## Mn1 Ru4 V5 (110) surface (space group No. 123), thickness t = 8.3 Å
PBEsol results
work function Φ: 4.78 eV

## V3W (space group Fm-3m), neutral V-on-W antisite, 32-atom cell
WC results
remark: doubtful: the average over energy may be far from the value at the Fermi level itself, and can even change the other way
density of states N(E) averaged over approximately EF ± 0.4 eV: 1.402 states/eV per atom

## Hg2 In1 Sb1 Sr1 (space group No. 12)
r²SCAN results
enthalpy of formation: -0.45 eV per atom

## Ga1 In1 P2 (space group No. 65)
r2SCAN+D4 results
atomic volume: 23.8 Å³/atom

## C1 Si5 (space group No. 8), Sb_Si center (site 3 of 10), substitution level 1/30
PET-MAD-S 1.6 (machine-learned potential) results
substitution energy: 1.48 eV

## Si1 Ti1 W1 (space group No. 62), Nb_Ti center, substitution level 1/8
r²SCAN results
a-axis length: 6.712 Å
unit cell dimension b: 3.375 Å
unit-cell edge length c: 8.059 Å
mean dopant-site bond length (CN = 15): 3.000 Å
relative change in volume per atom: 0.334 %

## Sb2AsSe2 (space group C2/m), sheet, 1 layer
rVV10 results
enthalpy of formation: 0.01 eV per atom

## CdIn2O4 (space group I41/amd), Ta substituting for Cd, 1 in 4
r²SCAN results
a-axis length: 6.599 Å
unit-cell edge length c: 9.346 Å
mean dopant-site bond length (CN = 4): 1.881 Å
relative change in volume per atom: 3.675 %

## Cr1 Pt9 Sc2 (space group No. 123)
r²SCAN results
density of states N(E) averaged over approximately EF ± 0.4 eV: 0.792 states/eV per atom
spin polarization P close to the Fermi level: 26.29 %
largest single-site spin moment (m_max): 3.313 μB

## Co1 Hf2 Ni1 Si2 (space group No. 160), Ge_Si center (next to 3 Co and 1 Ni), substitution level 1/8
PBEsol results
density of states N(E) averaged over approximately EF ± 0.4 eV: 1.013 states/eV per atom
spin polarization P close to the Fermi level: -9.16 %
net magnetic moment of the simulation cell (spin only): 2.227 μB
largest single-site spin moment (m_max): 0.294 μB

## Ca6 O8 Ta1 (space group No. 225), Sb_Ca center, with 16.7% antimony
PBEsol results
density of states N(E) averaged over approximately EF ± 0.4 eV: 0.008 states/eV per atom

## Ca3La2 (space group R-3m), neutral La vacancy, 35-atom cell, Ca-rich
PET-OMat-S (machine-learned potential) results
formation enthalpy: 1.51 eV